Task: estimate the RPBE at r²SCAN's lattice result for H in an interstitial position next to an O vacancy (H_i–V_O) in α-Al2O3 [No. 167] (charge -3, C1 symmetry).
Answer: shortest H–Al bond length at the defect 1.601 Å